1. CH₂CHCCH* → CH₂CHCC* + H* on Ru(10-15): harmonic transition-state theory on rev-vdW-DF2 (remark: this method missed its lab check on barriers) decadic logarithm of the forward rate coefficient in s⁻¹ at 200 °C 11.6, decadic logarithm of the forward rate coefficient in s⁻¹ at 300 °C 11.9, decadic logarithm of the forward rate coefficient in s⁻¹ at 400 °C 12.1, log10(k_rev/s⁻¹) at 300 °C, per site at unit coverages 7.0, log10 of the probability of reaction per surface impingement from the gas at 300 °C 0.0
2. MoO₂F* → MoOF* + O* on Mo(321): harmonic transition-state theory on rev-vdW-DF2 (remark: this method missed its lab check on barriers) decadic logarithm of the forward rate coefficient in s⁻¹ at 200 °C 6.1, decadic logarithm of the forward rate coefficient in s⁻¹ at 300 °C 7.4, decadic logarithm of the forward rate coefficient in s⁻¹ at 400 °C 8.3, log10(k_rev/s⁻¹) at 300 °C, per site at unit coverages 4.1